Simulation summary

According to r2SCAN, intermetallic Al3Ni2 (space group R-3m, no. 166) (+2% axial strain in the [0001] direction) has a DOS near EF (about ±0.2 eV) of 0.624 states/eV per atom.

According to PBE+D3(BJ), Ta2WMoS8 (tantalum tungsten molybdenum sulfide) (space group Pmm2, no. 25) (under biaxial strain of -1% in the (010) plane) has a DOS near EF (about ±0.4 eV) of 0.422 states/eV per atom.

At the PBE level, MnVO4 (manganese vanadium oxide) (space group Pmn21, no. 31) (+6.75% shear deformation between [100] and [001]) shows a DOS near EF (about ±0.4 eV) of 0.336 states/eV per atom, a spin polarization near the Fermi level of 67.15 %, a maximum local spin moment of 2.463 μB, a strain energy per atom of 7.650 meV per atom and a σ_shear of 3.722 GPa.

According to PBE, InAlAsBi (space group P3m1, no. 156) (same cell size and shape as InAlAsSb) (remark: without LO-TO splitting) has a maximum zone-center phonon frequency (no LO-TO splitting) of 287 cm-1.

According to PBE, BiRuO3 (bismuth ruthenium oxide) (space group R3c, no. 161) has a DOS near EF (about ±0.2 eV) of 0.685 states/eV per atom.

According to RPBE, C14 Laves phase NbFe2 (under biaxial strain of +2% in the (0001) plane) has a DOS near EF (about ±0.4 eV) of 1.290 states/eV per atom, a spin polarization near the Fermi level of -3.45 % and a maximum local spin moment of 1.911 μB.

At the rSCAN level, GST-124 (GeSb2Te4) (space group I-4m2, no. 119) shows a formation enthalpy of 0.02 eV per atom. As measured, GeSb2Te4 (layered tetradymite-like, R-3m) has a formation enthalpy of -0.1172 eV/atom (298 K, silver-saturated, extrapolated from 455-505 K, EMF of galvanic cells).

At the vdW-DF level, Ca8Sb4OH2 (space group I4/mmm, no. 139) shows a calculated Eg^dir of 1.109 eV.

According to PET-MAD-S 1.6 (machine-learned potential), SrBaF4 (space group P4/mmm) has a formation enthalpy of -4.23 eV per atom.

According to PBEsol, Ca3Ag3P2As (space group P-6, no. 174) (-1% axial strain in the [1-100] direction) has an atomic volume of 19.5 Å³ per atom.

According to PBE, Te2PbO6 (space group P21/c) has an electron effective mass of 2.67 m_e.

According to PET-OMAD-S (machine-learned potential), tetragonal barium iron arsenide (under biaxial strain of +2% in the (001) plane) has a strain energy per atom of 6.949 meV per atom and an average in-plane stress (σxx + σyy)/2 (tensile > 0) of 2.493 GPa.

At the PBE level, intermetallic W7Co (space group Im-3m, no. 229) shows a total magnetic moment per atom of 0.21 μ_B/atom.

At the PBEsol level, KNa2Cl3 (space group Immm) shows a calculated band gap of 4.88 eV.

According to r2SCAN+D3(BJ), Cd4Zn4S7Se (space group P3m1) has a directionally averaged hole effective mass (harmonic mean) of 0.470 m_e.

At the SevenNet-0 (machine-learned potential) level, SnSi3O8 (space group R3m, no. 160) shows a lowest ω_opt(Γ) (< 0 if imaginary) of -197.8 cm-1.